[rigid-ion Morse (force field)] orthorhombic ordered Zr0.75Ti0.25O2 (C222, orthorhombic): TiO2–ZrO2 mixing energy (I41/amd endmembers as reference) = 21.00 meV per atom